Computed values

Task: estimate the revPBE result for a (10-10) slab of greenockite (cadmium(II) sulfide) (3.6 Å thick).
Answer: conduction band minimum below the vacuum level 3.45 eV
Experimentally, CdS (P63mc) has an electron affinity of 4.5 eV (n-type).

Q: What does DFT-PBE give for the orthorhombic bismuth fluoride(100) surface (9.8 Å thick)?
A: The conduction band minimum below the vacuum level is 3.26 eV.

Q: What does HSE06@PBE give for a (100) slab of argutite (germanium oxide) (6.6 Å thick)?
A: The conduction band minimum below the vacuum level is 5.77 eV.

Task: estimate the revTPSS result for a (10-10) slab of HgS (mercuric sulfide) (No. 186) (10.8 Å thick).
Answer: conduction band minimum below the vacuum level 4.96 eV